Computed values

DFT-r2SCAN gives Pt2Ca2Sr (#36) an optical dielectric constant (real part, 633 nm) of -1.8 and an Im(ε) at 633 nm of 12.

DFT-r2SCAN predicts that Al4GaRh (#141) has an optical dielectric constant (real part, 633 nm) of -0.11 and an Im(ε) at 633 nm of 11.

DFT-r2SCAN predicts that Ga12Zn6Pt (#148) has an optical dielectric constant (real part, 633 nm) of -25 and an Im(ε) at 633 nm of 34.

DFT-r2SCAN predicts that Al5CuPdSr (#44) has an optical dielectric constant (real part, 633 nm) of 1.2 and an Im(ε) at 633 nm of 25.

DFT-r2SCAN gives Al3Co2La5 (#63) an optical dielectric constant (real part, 633 nm) of -3.0 and an Im(ε) at 633 nm of 22.

DFT-r2SCAN gives TiZn16 (Cmcm) an optical dielectric constant (real part, 633 nm) of -8.0 and an Im(ε) at 633 nm of 42.

DFT-r2SCAN predicts that Sn3InAu4La2 (#115) has an optical dielectric constant (real part, 633 nm) of -2.0 and an Im(ε) at 633 nm of 23.

DFT-r2SCAN gives Zn2Pd5MgCa2 (#127) an optical dielectric constant (real part, 633 nm) of -8.7 and an Im(ε) at 633 nm of 12.

DFT-r2SCAN gives NiPd2Zn3 (P4/mmm) an optical dielectric constant (real part, 633 nm) of -6.7 and an Im(ε) at 633 nm of 12.

DFT-r2SCAN gives Dy5S7 (#12) an optical dielectric constant (real part, 633 nm) of 4.3 and an Im(ε) at 633 nm of 1.3.

DFT-r2SCAN gives Sn3Au6Ca2 (#189) an optical dielectric constant (real part, 633 nm) of -9.7 and an Im(ε) at 633 nm of 18.

DFT-r2SCAN gives Mn4ZrSc (#216) an optical dielectric constant (real part, 633 nm) of -1.4 and an Im(ε) at 633 nm of 21.

DFT-r2SCAN gives CuRh2Mo (#139) an optical dielectric constant (real part, 633 nm) of 7.4 and an Im(ε) at 633 nm of 36.

DFT-r2SCAN predicts that In4Ba (#12) has an optical dielectric constant (real part, 633 nm) of -3.4 and an Im(ε) at 633 nm of 25.

DFT-r2SCAN predicts that Bi2Zr8S (#12) has an optical dielectric constant (real part, 633 nm) of 3.5 and an Im(ε) at 633 nm of 21.

DFT-r2SCAN gives Au2Ag3Ca (#12) an optical dielectric constant (real part, 633 nm) of -15 and an Im(ε) at 633 nm of 11.

DFT-r2SCAN predicts that NbV2B6 (P6/mmm) has an optical dielectric constant (real part, 633 nm) of -8.0 and an Im(ε) at 633 nm of 18.

DFT-r2SCAN predicts that Pd3Y2Ge4 (#64) has an optical dielectric constant (real part, 633 nm) of -5.3 and an Im(ε) at 633 nm of 20.

DFT-r2SCAN gives InSrGe (#12) an optical dielectric constant (real part, 633 nm) of 15 and an Im(ε) at 633 nm of 27.

DFT-r2SCAN predicts that AlZn2PtY (#44) has an optical dielectric constant (real part, 633 nm) of -13 and an Im(ε) at 633 nm of 11.

r²SCAN+rVV10 predicts that Ta3In2Se6 (#187) has an optical dielectric constant (real part, 633 nm) of 9.6 and an Im(ε) at 633 nm of 8.7.

r²SCAN+rVV10 predicts that BiLa4AsSe2 (#10) has an optical dielectric constant (real part, 633 nm) of 7.7 and an Im(ε) at 633 nm of 4.1.

DFT-r2SCAN gives NiAs-type nickel(II) telluride an optical dielectric constant (real part, 633 nm) of -9.6 and an Im(ε) at 633 nm of 12.

DFT-r2SCAN gives Ba2Mg3In (R-3m) an optical dielectric constant (real part, 633 nm) of -6.7 and an Im(ε) at 633 nm of 14.

DFT-r2SCAN predicts that MgAg3Al3 (R-3) has an optical dielectric constant (real part, 633 nm) of 6.2 and an Im(ε) at 633 nm of 16.

DFT-r2SCAN gives GaNbSi (#63) an optical dielectric constant (real part, 633 nm) of 17 and an Im(ε) at 633 nm of 19.

DFT-r2SCAN predicts that Rh2Ca2GeSi (#99) has an optical dielectric constant (real part, 633 nm) of 3.0 and an Im(ε) at 633 nm of 14.

DFT-r2SCAN gives Al3Hf3N (#227) an optical dielectric constant (real part, 633 nm) of 3.9 and an Im(ε) at 633 nm of 15.

DFT-r2SCAN predicts that Ga3RuMg2 (#63) has an optical dielectric constant (real part, 633 nm) of 6.7 and an Im(ε) at 633 nm of 20.

DFT-r2SCAN predicts that BaAgAu2Ga2 (P-3m1) has an optical dielectric constant (real part, 633 nm) of -2.3 and an Im(ε) at 633 nm of 16.

DFT-r2SCAN predicts that LaAg4 (I4/mmm) has an optical dielectric constant (real part, 633 nm) of -12 and an Im(ε) at 633 nm of 10.

DFT-r2SCAN predicts that Cu2RhY3 (#123) has an optical dielectric constant (real part, 633 nm) of -3.2 and an Im(ε) at 633 nm of 8.6.